crystal & system & method & remark & result \\
\hline
non-crystalline GeSe$_2$ & one HCl molecule, at one supercell's bottleneck, with a closest H–Se contact of 2.04 Å and its centre 2.19 Å from the nearest atom of the empty host & r2SCAN on r2SCAN+rVV10 geometries & not checked against measurements; a learned potential made the glass & activation energy of permeability (peak of the lowest-barrier path across the glass, gas-phase reference) 0.57 eV; energy barrier for diffusion along the easiest path through the glass (highest point minus lowest-energy site) 0.79 eV \\
amorphous GeS2 & one CH4 molecule, at one cell's bottleneck, in a ring of 12 Ge and 12 S atoms, centred 2.61 Å from the nearest atom of the undisturbed glass, closest contact H to S 2.55 Å & r2SCAN+rVV10 & not checked against measurements; a learned potential made the glass & activation energy of permeability (peak of the lowest-barrier path across the glass, gas-phase reference) 0.27 eV; energy barrier for diffusion along the easiest path through the glass (highest point minus lowest-energy site) 0.60 eV; zero-point vibrational energy correction to the permeation barrier height 0.06 eV \\